Task: estimate the PBEsol ΔSCF on r2SCAN+rVV10 geometries result for a C atom (in C3NiO3; bonded to O and Ni, and to Hf of the surface) of the adsorbed product of the step Ni(CO)4 → Ni(CO)3* + CO on hydroxyl-covered monoclinic HfO2(-111) with OH densities of 2.3 nm⁻² (terminal) and 2.3 nm⁻² (bridging) (surface coverage 0.76 nm⁻²) (remark: its lab check passed, but had no case like this; the product may have lower forms; less sure, as electrons probably drifted into a level that the hole pulls down).
Answer: BE(C 1s) relative to E_vac of the surface prior to adsorption (single-line experimental calibration) 292.31 eV

Task: estimate the HSE06 ΔSCF on r2SCAN+rVV10 geometries result for a C atom (bonded to 3 H and Al; one of 2 alike) of intact adsorbed AlMe2(OiPr) on F-terminated α-cristobalite SiO2(101) (4.9 F/nm²) (surface coverage 0.61 nm⁻²) (remark: its lab check passed, but had no case like this).
Answer: BE(C 1s) relative to E_vac of the surface prior to adsorption (single-line experimental calibration) 289.63 eV